{"formula": "amorphous In-Ga oxide (In:Ga = 1:1)", "case": "In atom (neighbours O at 2.07, 2.13, 2.13 and 2.18 Å; nearest metal Ga at 2.95 Å; 1.92 Å from the defect) at an O vacancy (charge +1; the missing O was bonded to 2 In and 1 Ga; nearest metals Ga at 1.7 Å, In at 1.9 Å, In at 2.7 Å, Ga at 3.1 Å and Ga at 3.2 Å)", "xc": "LAK on r2SCAN geometries", "remark": "a learned potential made the glass; this form is never the stable one in HSE06", "atomic s spin population ρs in the PAW sphere [electrons]": 0.044, "on-site p spin magnetisation within the PAW radius [electrons]": 0.051, "atomic d spin population ρd within the PAW radius [electrons]": 0.013}
{"formula": "the reaction Al(C2H5)2(Cp)* → Al(C2H5)2* + (Cp)* on Al/Sc-terminated Al3Sc(111)", "xc": "RPBE//rev-vdW-DF2", "remark": "the top lies below the separated reactants or products", "apparent activation barrier, referenced to the gas-phase reactant [eV]": 0.27}
{"formula": "gaseous ScCl3(SMe2)⁺", "case": "doublet, cation of: trichloro(dimethyl sulfide)scandium", "xc": "ωB97X-D3(BJ)", "highest Hirshfeld-partitioned spin population at a single Cl center": 0.25, "Hirshfeld spin population on the dimethyl sulfide ligand": 0.73}
{"formula": "InGaZnO4", "sg": "P2/m", "case": "Mn on Ga's site, Ga and Zn ordered in rows, charge +1, spin 3/2, about Cs symmetry, nucleus: O with 1 Mn at 1.85 Å, 1 Ga at 1.90 Å and 1 Zn at 2.07 Å, 1.85 Å from the atom with the most spin, mean of 2 alike", "xc": "PBEsol on HSE06 geometries", "Fermi contact hyperfine coupling a_iso of ¹⁷O [MHz]": -11.1, "¹⁷O anisotropic HFCC A_aniso (A∥ = A_iso + 2A_aniso) [MHz]": 4.10, "¹⁷O quadrupolar coupling constant CQ [MHz]": 5.30, "Voronoi spin population of the atom [electrons]": 0.077}
{"formula": "GaN(10-10) fully covered with Ga-NH₂ and N-H groups (one NH₂ per top Ga, one H per top N)", "case": "Cl atom (in ClMoO2; bonded to Mo) of the adsorbed product of the step N-H* + MoO2Cl2 → N-MoO2Cl* + HCl, surface coverage 1.01 nm⁻²", "xc": "HSE06 ΔSCF on r2SCAN+rVV10 geometries", "remark": "not checked against measurements; the product may have lower forms", "Cl 2p3/2 core-level shift with respect to Mo-bound Cl in gaseous MoO₂Cl₂ [eV]": -4.02}
{"formula": "Ni₂Si", "sg": "Pnma", "case": "substrate-free layer, 0.49 nm thick, parallel to the (100) plane, 12 atomic layers, symmetric Ni termination, as-cut d12 = 0.63 Å to the subsurface Ni layer, T = 300 K, I ∥ [010]", "xc": "PBEsol on rescaled r2SCAN geometries", "remark": "not checked against measurements", "conductance per unit width in the ballistic limit [G₀/nm]": 5.26, "ballistic conductance per unit area [×10¹⁵ S/m²]": 0.827, "ballistic conductance per area normalized to the bulk value": 1.25, "electrical conductivity normalized to the bulk value for the same constant relaxation time": 0.893}
{"formula": "β-Si₃N₄", "sg": "P6₃/m", "case": "Si_N–V_N pair, charge +1, spin 1/2, on the N site with 3 Si at a mean 1.73 Å and the N site with 3 Si at a mean 1.74 Å, about C1 symmetry, nucleus: Si with 2 N at 1.79 to 1.82 Å and 1 Si at 2.22 Å, 2.62 Å from the atom with the most spin", "xc": "DD-PBE0 on HSE06 geometries", "remark": "the isotropic part lacks core polarization", "isotropic ²⁹Si hyperfine parameter A_iso [MHz]": 66.4, "²⁹Si anisotropic HFCC A_aniso (A∥ = A_iso + 2A_aniso) [MHz]": -11.6}
{"formula": "wurtzite GaN alloyed with Sc at 25% of the cation sites", "case": "(0001) film, equibiaxial strain +3%, one SQS realization, cell contents Ga₃₆Sc₁₂N₄₈", "xc": "PBEsol", "remark": "not checked against measurements", "squared thickness-mode coupling factor k_t² [%]": 17.4}
{"formula": "wurtzite Al0.75Sc0.25N with P on 4.17% of the anion sites", "case": "stress-free, one quasi-random Al36Sc12P2N46 cell", "xc": "PBEsol", "remark": "not checked against measurements", "lattice constant a [Å]": 3.257, "c [Å]": 5.027}
{"formula": "bare TiN(100)", "case": "HfCl4 adsorbed on a full inhibitor layer of pyridine (bound by pyridine → C5H4N* + ½ H2; 4.5 per nm²), less one molecule per cell,, 1.78 nm² cell, gas at 10 Pa", "xc": "transition-state theory on r2SCAN+rVV10", "remark": "not checked against measurements; with estimated vibrations", "log10 of the equilibrium site occupancy (fraction of sites) by the intact molecule at 250 °C, neglecting reactions": -3.0}
{"formula": "Mg-doped Σ9 (114)[1-10] symmetric tilt grain boundary in bcc Mo", "case": "solute on the Mo site 1.9 Å away from the interface plane, boundary area of 0.84 nm² per solute atom", "xc": "r²SCAN", "remark": "this method missed its lab check", "segregation energy relative to a substitutional site in bulk Mo (negative = favorable segregation) [eV]": -0.13}
{"formula": "gas-phase reaction AsEt3 → AsHEt2 + C2H4", "xc": "transition-state theory on r2SCAN-D4//PBE0-D3(BJ)", "remark": "not checked against measurements", "log10 of the high-pressure-limit unimolecular rate constant k∞ in s⁻¹ at 200 °C": -13.7, "log10 of the high-pressure-limit unimolecular rate constant k∞ in s⁻¹ at 300 °C": -8.9, "log10 of the high-pressure-limit unimolecular rate constant k∞ in s⁻¹ at 400 °C": -5.5}
{"formula": "amorphous indium gallium oxide with an atomic In:Ga ratio of 1:2", "case": "O atom (bonded to 2 In and 1 Ga at 1.89 to 2.20 Å), melt-quench model no. 1, without defects", "xc": "r²SCAN", "remark": "such values missed their lab check; a learned potential made the glass", "NQCC C_Q for ¹⁷O [MHz]": 5.37, "EFG asymmetry parameter η": 0.69}
{"formula": "substitutional La_Hf defect at the (110) 180° domain wall of Pca2_1 Hf₀.₅Zr₀.₅O₂", "case": "with the tetragonal pattern reversed and the polar layers in register, cations ordered in planes that alternate along c, charge -1, defect at (0.5, 0.5, 0) of the non-polar parent's cell, one defect per 74 Å² of wall", "xc": "r2SCAN+rVV10", "remark": "not checked against measurements; uncorrected for its images' field, which can attract the wall", "E_bind (defect–wall, positive when attractive) [eV]": 0.369, "abs(ΔE) between the two domains [eV]": 0.000}
{"formula": "SiOCH, modeled as methylated amorphous SiO₂ with 2.8 Si-CH₃ and 1.4 OH per nm²", "case": "reaction O-H* + SiMe2Cl2 → O-SiMe2Cl* + HCl (SiMe2Cl2 = dichlorodimethylsilane), A = 1.45 nm², P = 10 Pa", "xc": "transition-state theory on rev-vdW-DF2//r2SCAN+rVV10", "remark": "this method missed its lab check on sticking probabilities; one patch of a glass that a learned potential made; the slab may have a lower form", "log10 of the net turnover frequency in s⁻¹ at 150 °C, neglecting competing reactions": -8.1, "log10 of the net turnover frequency in s⁻¹ at 250 °C, neglecting competing reactions": -6.7, "log10 of the net turnover frequency in s⁻¹ at 350 °C, neglecting competing reactions": -5.7, "log10 of the net turnover frequency in s⁻¹ at 450 °C, neglecting competing reactions": -5.0}
{"formula": "CCHC adsorbed on Si-terminated TiSi(210) (axes b < c < a)", "xc": "optB88-vdW//rev-vdW-DF2", "remark": "the same calculation in rev-vdW-DF2 missed its lab check", "ΔE_form (ref. CH₄(g) and H₂(g)) [eV]": 4.10}
{"formula": "short-circuited NbN(111)/wz-ZnO(0001)/NbN(111) heterostructure with each electrode terminated by its Nb plane", "case": "8 cation planes thick, rock-salt NbN strained to fit the film, single domain, planes counted from the interface that the polarization points away from", "xc": "r2SCAN+rVV10", "remark": "not checked against measurements; an interface reacted", "mean Bader charge per cation in cation plane 7 [e]": 0.90, "mean Bader charge per cation in cation plane 8 [e]": 0.32}
{"formula": "uncovered (111) face of iridium", "case": "surface Ir atom (bonded to 9 Ir, and to N of the adsorbate; 0.1 Å above the adsorbate-free surface's top heavy atom; one of 3 alike) beside reacted Sn(NMe2)4 (split into C6H18N3Sn (on Ir) and C2H6N (on Ir)), surface coverage 0.98 nm⁻²", "xc": "RPBE ΔSCF on r2SCAN+rVV10 geometries", "remark": "its lab check passed, but had no case like this; other products may be lower", "Ir 4f7/2 core-level binding energy relative to EF (calibrated against one experimental peak) [eV]": 60.66, "EB(Ir 4f7/2) − EB(substrate Ir 4f7/2) [eV]": -0.15}
{"formula": "N at the coincidence interface of Ru(0001) with TiN(001)", "case": "one solute atom per 1.01 nm², matched at 16:11 surface cells, rotated by 4.3°, TiN strained by 3.1% and -0.2%", "xc": "r²SCAN", "remark": "not checked against measurements; an idealized interface, with no sites tried inside the TiN", "E_seg^FS, interstitial solute from bulk Ru to the Ru fracture surface (negative = bound) [eV]": -3.19}
{"formula": "diamond cubic Si", "sg": "Fd-3m", "case": "Ge on Si's site next to Zn on Si's site, charge +1, spin 3/2, about C3v symmetry, nucleus: Si with 4 Si at 2.36 Å, 6.01 Å from the atom with the most spin, mean of 3 alike", "xc": "HSE06", "remark": "the ground state is unsure; probably depends on the cell's size; sensitive to the k-mesh; the isotropic part lacks core polarization", "²⁹Si principal hyperfine coupling constant (smallest in magnitude) [MHz]": -1.35, "²⁹Si hyperfine parameter A2 (principal values ordered by magnitude) [MHz]": -1.36, "largest-magnitude principal value of the ²⁹Si hyperfine tensor [MHz]": -6.27}
{"formula": "gaseous AsH2(tBu)", "case": "name: (tert-butyl)arsine", "xc": "PBE0-D3(BJ)//ωB97X-D3(BJ)", "vertical ionization potential [eV]": 8.96, "adiabatic ionization energy [eV]": 8.40}
{"formula": "H_O in a-GaZnO (Ga:Zn = 2:1)", "case": "defect charge -1, H bridging two Ga at 1.64 and 1.73 Å, H to nearest O 2.33 Å", "xc": "r²SCAN", "remark": "a learned potential made the glass; this method's wavenumbers just missed their lab check", "wavenumber of the stiffest harmonic H mode [cm⁻¹]": 1743, "QB(H) [e]": -0.45}
{"formula": "W single atom + V_Se(top) in free-standing GaSe monolayer", "case": "adsorbed state reached from the upper face, periodic substrate layer of 63 atoms", "xc": "r2SCAN+rVV10", "highest occupied molecular orbital (HOMO) energy with respect to the vacuum on the atom's side of the sheet [eV]": -5.36, "LUMO level, with the atom-side vacuum level as zero [eV]": -4.56}
{"formula": "a free-standing (010) film of 6 cation layers cut from polar orthorhombic (Pca21) Hf0.5Zr0.5O2", "case": "polar axis c, Hf and Zr in alternate planes, with 3 H2O taken up on each face per 27 Å² cell", "xc": "r2SCAN on r2SCAN+rVV10 geometries", "remark": "the same calculation in r2SCAN+rVV10 missed its lab check", "specific surface energy (mean of both faces, relative to the crystal and free H2O at 0 K) [J/m^2]": -0.45, "integral adsorption energy per H₂O, starting from the uncovered film (negative for exothermic uptake) [eV]": -1.332}
{"formula": "an O vacancy near the interface of SiO2 on the polar faces of GaN", "case": "2.7 Å into the amorphous SiO2 from interface 2, the N face, (000-1), of GaN against SiO2, at a site bonded to 2 Si", "xc": "HSE06", "remark": "one site in one model; one charge is only metastable; not converged with the cell's size; this method missed its lab check", "thermodynamic transition level ε(+2/0) relative to the valence band maximum of amorphous SiO₂ [eV]": 4.27, "thermodynamic transition level (+2/0), energy below the conduction band minimum of amorphous SiO₂ [eV]": 3.20}
{"formula": "Cu", "sg": "Fm-3m", "case": "free-standing 1.24 nm thick (111) film, 6 atomic layers", "xc": "RPBE on rescaled r2SCAN geometries", "electronic density of states at the Fermi energy, N(EF) [states/(eV atom)]": 0.325}
{"formula": "Si(SH) + SH⁺ product channel in the gas-phase dissociation of Si(SH)₂⁺", "xc": "ωB97M-V//ωB97X-D3(BJ)", "remark": "not checked against measurements", "ΔE_diss(0 K) [eV]": 5.28}
{"formula": "gaseous BCl2(OMe)", "case": "name: dichloro(methoxy)borane", "xc": "binary-encounter-Bethe (BEB) theory on Hartree-Fock orbitals with an ωB97M-V threshold", "remark": "not checked against measurements", "Maxwell-averaged electron ionisation rate coefficient ⟨σv⟩ at Te = 2 eV [m³/s]": 1.2e-16, "Maxwell-averaged electron ionisation rate coefficient ⟨σv⟩ at Te = 3 eV [m³/s]": 1.4e-15, "Maxwell-averaged electron ionisation rate coefficient ⟨σv⟩ at Te = 5 eV [m³/s]": 1.1e-14, "Maxwell-averaged electron ionisation rate coefficient ⟨σv⟩ at Te = 10 eV [m³/s]": 6.9e-14}
{"formula": "gas-phase dissociative electron attachment e⁻ + AlH(OiPr) → AlH + OiPr⁻", "xc": "PBE0-D3(BJ)//ωB97X-D3(BJ)", "remark": "not checked against measurements", "thermochemical threshold Eth(0 K) [eV]": 1.83}
{"formula": "SiMe3F adsorbed on Ru(0001), with a quarter layer of O in hcp hollows (2×2)", "case": "not dissociated, surface concentration 0.99E14 cm-2", "xc": "rev-vdW-DF2", "minimum F-Ru distance between adsorbate F and surface Ru [Å]": 2.30}
{"formula": "nitrogen substituting for oxygen in amorphous indium gallium oxide with In:Ga = 3:1", "case": "O site originally coordinated by Ga (1.82 Å) and two In (2.23 and 2.24 Å)", "xc": "r²SCAN", "remark": "a learned potential made the glass; not checked against measurements, and a related check on crystals missed; the RPA puts such levels lower in energy; one site in one model", "(−1/+1) charge transition level below the CBM [eV]": 0.38}
{"formula": "In-Ga-Zn oxide (amorphous, 2:3:1 metal atomic ratio)", "case": "Ga atom (bonded to 4 O; 2.52 Å from the defect) at an O vacancy (charge +2; the missing O was bonded to 1 In and 2 Ga; nearest metals In at 2.1 Å, Ga at 2.3 Å, Ga at 2.5 Å, Ga at 2.6 Å and Ga at 3.5 Å)", "xc": "HSE06 on r2SCAN geometries", "remark": "such values missed their lab check; a learned potential made the glass", "C_Q(⁷¹Ga) [MHz]": 26.9}